Compound	Symmetry	Theory	Calculated minimum direct band gap [eV]
Cs3AlF6	I4/mmm	evGW0@PBEsol	9.687
C5H4N2S2	P2_1/m	r2SCAN+D3(BJ)-ATM	0.789